Simulation summary

CuPt-ordered GaAlAs2 in R3m
functional: HSE06
computed smallest direct gap: 1.764 eV